Simulation summary

At the PBEsol level, Pt6Si2Ge (P-6) shows an average volume per atom of 14.6 Å3/atom. According to PET-OMat-S (machine-learned potential), Si3Ge5 (Cm) (+1.5% biaxial strain in the (001) plane, other dimensions held) has an energy relative to the unstrained structure of 5.118 meV per atom and a mean biaxial stress (tension positive) of 2.340 GPa. According to r2SCAN+D3(BJ), rhombohedral B4N3P (R-3m, rhombohedral) (+4.5% shear strain between [1-100] and [11-20]) (remark: doubtful) has a hole conductivity effective mass (directional harmonic mean) of 1.042 m_e. According to SevenNet-l3i5 (machine-learned potential), trigonal Al2InSb3 (P3m1, trigonal) (-0.5% uniaxial strain along [0001]) has an average volume per atom of 32.2 Å3/atom.